Simulation summary

orthorhombic Mg₆Ir in Cmcm, neutral Ir_Mg defect (next to 2 Ir and 7 Mg), 42-atom cell, Ir-rich | LDA (remark: doubtful: it includes the strain energy of another functional's geometry) | formation energy 0.81 eV
orthorhombic LiH₂AsOF₆ in Imma, neutral V_H defect, 44-atom cell, from the pure elements | HSE06 (remark: doubtful: it includes the strain energy of another functional's geometry) | formation energy 3.32 eV
KLuW2O8 in C2/c, neutral K interstitial, 24-atom cell, from the pure elements | SOGGA (remark: doubtful: it includes the strain energy of another functional's geometry) | formation energy 2.05 eV
rhombohedral CrRuFeGe in R3m, neutral Fe_Cr defect, 32-atom cell, from the pure elements | r²SCAN (remark: doubtful) | formation energy -0.13 eV
tetragonal Pd₉Cu₂Bi in P4/mmm, neutral V_Pd defect (site 2 of 4), 24-atom cell, from the pure elements | PET-OMAD-S (machine-learned potential) | formation energy 1.44 eV
Ga3Al3P4As2 in Cm, neutral Ga-on-As antisite (site 2 of 2), 36-atom cell, from the pure elements | LDA (remark: doubtful: it includes the strain energy of another functional's geometry) | formation energy 2.59 eV
YSc2In3N6 in Pmm2, neutral Y-on-In antisite (site 1 of 3), 24-atom cell, from the pure elements | HSE06 (remark: doubtful: it includes the strain energy of another functional's geometry) | formation energy -4.14 eV
trigonal Hf₆FeGe₂ in P31m, neutral Fe_Ge defect, 27-atom cell, from the pure elements | LDA (remark: doubtful: it includes the strain energy of another functional's geometry) | formation energy 2.20 eV
trigonal CdZn₅Te₆ in P3m1, neutral V_Zn defect (site 5 of 5), 36-atom cell, from the pure elements | r²SCAN (remark: doubtful) | formation energy 2.62 eV
Sc4In3AlN8 in Pm, neutral Al-on-In antisite (site 1 of 3), 32-atom cell, from the pure elements | r2SCAN+SOC (remark: doubtful: it includes the strain energy of another functional's geometry) | formation energy -2.34 eV
cubic Li₂RhGa in F4̄3m, neutral V_Rh defect, 32-atom cell, from the pure elements | r²SCAN | formation energy 1.29 eV
monoclinic YScAl₂N₄ in P2/m, neutral V_Y defect, 32-atom cell, from the pure elements | vdW-DF2 (remark: doubtful: it includes the strain energy of another functional's geometry) | formation energy 6.11 eV
CrVO4-type AlPO₄, neutral V_O defect (3-fold site), 48-atom cell, from the pure elements | r2SCAN+D4 | formation energy 5.90 eV
monoclinic TaMo₃Se₇Te in Cm, neutral V_Se defect (site 3 of 7), 24-atom cell, from the pure elements | SevenNet-0 (machine-learned potential) (remark: doubtful: it includes the strain energy of another functional's geometry) | formation energy 2.20 eV
monoclinic Na₄FeO₃ in Cc, neutral V_Na defect (site 4 of 4), 32-atom cell, from the pure elements | r²SCAN (remark: doubtful: the run may have ended in a false, metastable or unconverged electronic or spin state) | formation energy 1.67 eV
triclinic In₄Al₃P₃As₄ in P1, neutral As_In defect (site 2 of 4), 42-atom cell, from the pure elements | LDA (remark: doubtful: it includes the strain energy of another functional's geometry) | formation energy 1.56 eV